Simulation summary

We ran RPBE on r2SCAN geometries on La impurity in palladium silicide (P-62m) (chemical-potential range limited by precipitation of the pure elements or by vacancies forming spontaneously, without other compounds as competing phases) (remark: the same calculation in r2SCAN missed its lab check; this route is in doubt) and found that its activation energy for Pd-vacancy-mediated diffusion at equilibrium under Pd-rich conditions, referenced to the most stable site is 3.69 eV and its equilibrium activation energy for diffusion by the Pd vacancy mechanism, relative to its most stable site (Si-rich limit) is 1.18 eV.